{"compound": "NbCo₂", "space_group": "No. 227", "system": "Ru atom occupying a Nb lattice site (Ru_Nb), 1 of 8 replaced", "method": "HISS", "degree of spin polarisation around E_F [%]": 23.87, "largest local magnetic moment (spin contribution) [Bohr magnetons]": 2.213}